GGA-PBEsol run on GaSe, atomically thin sheet finished: softest optical mode frequency at q = 0 (negative if unstable) = 49.11 cm⁻¹
GFN1-xTB (tight binding) run on TiSi7C8 (space group P3m1), -1.5% biaxial strain in the (0001) plane finished: elastic strain energy = 7.529 meV per atom, mean in-plane stress σ_∥ (positive = tensile) = -7.261 GPa
GGA-PBEsol run on Sb₂Sc₅N₇ (space group I4̄m2) finished: density = 4.399 g/cc, mean distance to the closest neighbouring atom = 2.133 Å, length of lattice vector a = 3.610 Å, lattice constant c = 32.80 Å, avg. NN distance at the Sb site (4 neighbors) = 2.252 Å
PET-OMAD-S (machine-learned potential) run on ordered In₀.₂₅Ga₀.₅Al₀.₂₅Sb (space group Pm) finished: average volume per atom = 30.1 Å³/atom